First-principles data

With PET-MAD-S 1.6+D3(BJ) (machine-learned potential), we obtain for Zn<sub>2</sub>SeTe in P-4m2 (ε_[110] = -1%, uniaxial) a min. optical phonon freq. at Γ (imag. as negative) of 66.69 1/cm.
With RPBE, we obtain for VMo<sub>2</sub>Si<sub>6</sub> in Fmmm (ε<sub>biax</sub> = -1.5% in the (100) plane) an average DOS within approximately ±0.2 eV of the Fermi level of 0.345 states/eV per atom.
With MACE-MPA-0+D3(BJ) (machine-learned potential), we obtain for YSc2In2N5 in R-3m (-2% uniaxial strain along [1-100]) an energy difference ΔE with respect to the unstrained lattice of 4.778 meV per atom and a uniaxial stress (+ tensile, − compressive) of -6.196 GPa.
Calculations on InVSe<sub>4</sub> in P2/m (applied [001]–[010] shear of +3%) with DFT (LDA) yield a total magnetic moment per atom of 0.00 Bohr magnetons per atom.